First-principles data

According to r²SCAN, interstitial Si in 4H-SiC [P63mc] (4H polytype, charge +2, atom: Si with 4 C at 1.82 to 2.00 Å and 1 Si at 2.36 Å, bonded to the defect's own Si) has a Bader charge of Si (ground state) of 2.69 e and a change in the Bader charge of Si (from the perfect crystal) of -0.05 e.
According to a collision-limit estimate on CCSD(T)//PBE0-D3(BJ) with Lindemann falloff, the gas-phase reaction Ru(dmpd)2 → Ru(dmpd) + dmpd (dmpd: 2,4-dimethylpentadienyl) (remark: not checked against measurements) has a log10 of an upper bound on the rate constant in s⁻¹ (300 °C, in 100 Pa of N2) of -21.5.
According to RPBE//r2SCAN+rVV10, the reaction Hf(MeCp)2Me2 → C14H19Hf* + H* (by C-H scission; Hf(MeCp)2Me2 = dimethylbis(methylcyclopentadienyl)hafnium) on bare platinum(111) (slab cell with a surface area of 1.07 nm²) (remark: r2SCAN+rVV10 missed its lab check on barriers; a lower path may exist; a lower, reacted state exists; its electronic state is in doubt) has an activation barrier (from the adsorbed state) of 0.68 eV.
According to DD-PBE0, an O vacancy in amorphous In-Ga-Zn oxide (In:Ga:Zn = 2:1:3) (162-atom sample no. 4, Fermi level at the conduction band minimum, against ½O2) (remark: a learned potential made the glass; not checked against measurements; corrected for the glass's own relaxation) has a formation energy at the most stable site (charge +2) of 2.03 eV.
According to HSE, Cu replacing Hf (CuHf) in m-hafnium(IV) oxide (energetically preferred configuration in each charge state) (remark: not checked against measurements) has a relaxation volume (charge -3, Fermi level at the valence band top) of 8.6 Å³, a relaxation volume (charge -3, Fermi level at the conduction band bottom) of 8.4 Å³, a slope of the formation energy with tensile biaxial strain in the (001) plane (charge -3, Fermi level at the valence band top) of -234 meV/% and a slope of the formation energy with tensile strain under uniaxial stress along [100] (charge -3, Fermi level at the valence band top) of -156 meV/%.
According to r2SCAN+rVV10, the reaction Mo(CO)5* + H2 → Mo(CO)5(H2) (which leaves the surface) on TiN(111), with a full layer of O in the places of the next N, and H on one O in three, carrying the product of Mo(CO)6 → Mo(CO)5* + CO (slab cell with a surface area of 0.93 nm²) (remark: the precursor's own reaction is doubtful) has a Bader charge of the reacting O atom at the transition state of -1.25 e and a Bader charge of the reacting Mo atom at the transition state of 1.39 e.
At the CCSD(T)//ωB97X-D3(BJ) level, gaseous HfI (name: hafnium monoiodide) (remark: not checked against measurements; includes a large, rough spin-orbit shift) shows a vertical ionization energy of 6.91 eV and an adiabatic ionization energy of 6.88 eV.
According to ωB97M-V//ωB97X-D3(BJ), MoH(CO)₅ → Mo(CO)₅ + H (gas phase) (remark: not checked against measurements) has a bond dissociation energy at 0 K of 1.73 eV.
According to rev-vdW-DF2//r2SCAN+rVV10, Zr(NMe2)4 adsorbed on bare β-Ga2O3(010) (intact molecule, surface coverage 0.73 nm^-2) (remark: not checked against measurements; partly dissociated, with a bond stretched by over 18%; the surface is metastable, as it has a lower form; a bond of the surface opens) has an adsorption energy (negative if bound) of -4.88 eV.
At the rev-vdW-DF2 level, the reaction MoCp2Cl2* + Si* → MoCp2Cl* + SiCl* on Mo(110) (remark: this method puts whole depositions too far uphill) shows a reaction energy (each species adsorbed separately) of -2.43 eV.
At the RPBE ΔSCF on r2SCAN+rVV10 geometries level, an O atom (in C5CrO5; bonded to C and Cr) of reacted Cr(CO)6 (split into C5CrO5 (on Al and Ru) and CO (on Al and Ru)) on bare RuAl(110) (coverage 1.00 per nm²) (remark: its lab check passed, but had no case like this; other products may be lower) shows a core-level O 1s binding energy (from the Fermi level, calibrated to one measured line) of 530.99 eV.
According to r²SCAN, Mn at the symmetric [11̄00] tilt grain boundary with (112̄1) boundary plane in hcp Ru (substituted for Ru where the boundary is most open, one solute atom per 0.84 nm² of grain boundary) (remark: this method missed its lab check) has a segregation energy from a substitutional site in bulk Ru (negative if bound) of -0.36 eV.
At the r2SCAN on HSE06 geometries level, a C–vacancy defect pair (CN–VN) in wurtzite aluminium nitride (charge -1, spin 1/2, about Cs symmetry, nucleus: Al with 4 N at 1.87 to 1.89 Å, 5.95 Å from the atom with the most spin) (remark: the isotropic part lacks core polarization) shows an isotropic ²⁷Al hyperfine coupling a of 22.1 MHz and an axial ²⁷Al hyperfine coupling b (A∥ = a + 2b) of 1.81 MHz.
At the HSE06 + Boltzmann transport with a constant relaxation time level, Os2B3 [P63/mmc] (r2SCAN structure) (remark: the same calculation in r2SCAN missed its lab check on Hall coefficients for a constant mean free path) shows an ordinary weak-field Hall coefficient at 295 K (negative if electron-like) (field along a) of 3.65 ×10⁻¹⁰ m³/C, an ordinary weak-field Hall coefficient at 295 K (negative if electron-like) (field along c) of -0.865 ×10⁻¹⁰ m³/C and an ordinary weak-field Hall coefficient at 295 K (negative if electron-like) (averaged over directions) of 2.15 ×10⁻¹⁰ m³/C.
At the PBEsol on r2SCAN+rVV10 geometries level, a freestanding ZrO₂ membrane with (011) faces and 8 cation layers, derived from the polar oIII polymorph (Pca2_1) (polar axis along c, 3 NH₃ adsorbed on each surface per 38 Å² cell) (remark: not checked against measurements; includes the effect of the field from its faces' net charge; it may have no barrier to the lower form; only metastable) shows an excess energy per surface area (mean of both faces, relative to the crystal and free NH3 at 0 K) of 0.385 J/m² and an energy relative to the bulk monoclinic (P21/c) phase and free NH3 at 0 K of 166.0 meV per cation.
According to r²SCAN, Chevrel phase InMo6Se8 [R-3] (r2SCAN structure) has a ballistic conductance per area (across the (0001) plane) of 0.184 ×10¹⁵ S/m², a ballistic conductance per area (across the (10-10) plane) of 0.172 ×10¹⁵ S/m², a ballistic conductance per area (across the (11-20) plane) of 0.173 ×10¹⁵ S/m² and a ballistic conductance per area (across the (10-11) plane) of 0.176 ×10¹⁵ S/m².
At the transition-state theory on ωB97M-V//r2SCAN+rVV10 level, the reaction AsH2C(CH3)3(g) → AsHC(CH3)3* + H* (dissociative adsorption) at the two atoms of one dimer (bare Ge and bare Ge) on otherwise H-covered Si(001)-2×1 (2.36 nm² cell) (remark: r2SCAN+rVV10 missed its lab check on barriers) shows a log10 of the rate constant of crossing the barrier in s⁻¹ (from the adsorbed state, 400 °C) of 6.1, a log10 of the rate constant of crossing the barrier in s⁻¹ (from the adsorbed state, 600 °C) of 7.6, a log10 of the rate constant of crossing the barrier in s⁻¹ (from the adsorbed state, 800 °C) of 8.6 and a log10 of the rate constant of crossing the barrier in s⁻¹ (from the adsorbed state, 1000 °C) of 9.3.
According to HSE, a C–N defect pair (C_{Si}–Nᵢ) in diamond cubic elemental silicon (charge 0, spin 1/2, about C1 symmetry, nucleus: Si with 4 Si at 2.36 to 2.44 Å, 5.74 Å from the atom with the most spin) has a net spin on the atom (in its Voronoi cell) of 0.045 electrons, a net s spin on the atom (in its PAW sphere) of 0.007 electrons and a net p spin on the atom (in its PAW sphere) of 0.016 electrons.
At the optB86b-vdW level, a bilayer of MoSSe (S-Mo-Se from the bottom) on WSe2 in AbA CaC stacking (sites lettered from the bottom, anions in capitals, strained to a common lattice) (remark: not checked against measurements) shows an electrostatic potential step (vacuum above minus below) of 658.7 mV, an interlayer shear mode of rigid layers of 16.1 cm-1 and an interlayer breathing mode of rigid layers of 28.9 cm-1.
At the GGA-PBEsol level, interstitial-type O defect in an electrode/dielectric/electrode stack of TaN(001) and amorphous HfO₂ with 4.8 more O per square nanometre (within the electrode, d = 3.2 Å from interface 1, 8.0×10¹³ cm^-2) (remark: one site in one model; includes a wider rearrangement of the stack; only its sign was checked against measurements) shows a shift of the electron barrier (positive if the effective work function rises) of 0.02 eV.
According to r²SCAN, the half-slipped configuration for 1/6[112̄] slip on (111) in a random fcc Cu₀.₉₁₇Si₀.₀₈₃ alloy (without solute segregation) (remark: rough) has an expansion normal to the fault of 0.05 Å.
At the r²SCAN level, a vacancy of O in HfSiO4 [I41/amd] (net spin 0 μB at charge -2 and 1 μB at charge -3) (remark: the spin is unsure; a lower electronic state was found; this method missed its lab check) shows a transition level above valence band (-2/-3) of 5.74 eV and a transition level below conduction band (-2/-3) of 0.25 eV.
At the B3LYP-D4/C-PCM level, the second transition state in the aqueous cleavage of the Si-N bond of Si(NHSiH3)2F-NHSiH3 (a cluster model of silicon nitride) by water (3 further explicit waters, in pure water, associative path; at this point: 3 H transfers) shows a Si-N distance (bond to the leaving group) of 1.780 Å and a magnitude of the imaginary frequency of 607 cm-1.
At the LAK + defect scattering theory level, a missing Al atom (VAl) in orthorhombic Al3 Ni5 [Cmmm] (2b Wyckoff site of Al, a shorter than b) (remark: not checked against measurements) shows a residual resistivity in the dilute limit (averaged over directions) of 13.3 μΩ cm per at.%.